First-principles data

| Crystal | Case | Theory | Remark | Result |
|---|---|---|---|---|
| Zn and Ge co-doped wurtzite GaN (12.5% and 12.5% of cation sites, respectively) | stress-free, one quasi-random Ga36Zn6Ge6N48 cell, lowest unconstrained path found for polarization reversal in 48 formula units | DFT (PBEsol) | not checked against measurements | ferroelectric switching energy barrier 103.7 meV per formula unit |
| an adlayer of Cp on Al/Cu-terminated θ-CuAl2(101) | 1.88 nm² cell | optB88-vdW//rev-vdW-DF2 | not checked against measurements | integral formation energy per adsorbate at 0.5 nm⁻², CH4(g)/H2(g) references 5.14 eV; integral formation energy per adsorbate at 1.1 nm⁻², CH4(g)/H2(g) references 5.15 eV; integral formation energy per adsorbate at 1.6 nm⁻², CH4(g)/H2(g) references 5.17 eV; integral formation energy per adsorbate at 2.1 nm⁻², CH4(g)/H2(g) references 5.18 eV; integral formation energy per adsorbate at 3.2 nm⁻², CH4(g)/H2(g) references 5.34 eV; integral formation energy per adsorbate at 4.3 nm⁻², CH4(g)/H2(g) references 5.48 eV |